Formula & Case & Functional & Remark & lg(k$_{fwd}$/s⁻¹) at 200 °C & lg(k$_{fwd}$/s⁻¹) at 300 °C & lg(k$_{fwd}$/s⁻¹) at 400 °C & log10 of the backward rate constant in site⁻¹ s⁻¹ at 300 °C and unit coverages & log10 of the reaction probability per gas-surface collision at 300 °C \\
\hline
reaction Ru(hfac)2(CO)2* → Ru(CF3C(O)CC(CF3)O)(hfac)(CO)2* + H* on Ru(0001) & hfac: hexafluoroacetylacetonate & harmonic transition-state theory on r²SCAN+rVV10//rev-vdW-DF2 & the same calculation in rev-vdW-DF2 missed its lab check on barriers & 1.6 & 3.7 & 5.1 & -7.6 & 0.0 \\